{"formula": "orthorhombic Al2La2OsPt", "sg": "#26", "case": "(021) surface plane", "xc": "DFT (r2SCAN)", "surface energy γ [J/m^2]": 1.1}
{"formula": "rhombohedral CoFe3Si4", "sg": "#146", "case": "(0001) surface plane", "xc": "DFT (r2SCAN)", "surface energy γ [J/m^2]": 2.3}